Q: What does r2SCAN give for KCuH2 (C2/m) (+1% uniaxial strain along [001])?
A: The volume is 15.8 Å³/atom.